Formula & Space group & System & Theory & Closest strontium–arsenic distance, charge state +1 [Å] & Displacement of Sr from the lattice site in charge state +1 [Å] & Closest strontium–arsenic distance, charge state 0 [Å] & Displacement of Sr from the lattice site in charge state 0 [Å] & Closest strontium–arsenic distance, charge state -1 [Å] & Displacement of Sr from the lattice site in charge state -1 [Å] \\
\hline
CuAu-ordered Ga$_{0.5}$Al$_{0.5}$As & P$\bar{4}$m2 & Sr replacing Ga, alloy with ordered site occupancies & HSE06 hybrid DFT & 2.90 & 0.76 & 2.86 & 0.47 & 2.87 & 0.45 \\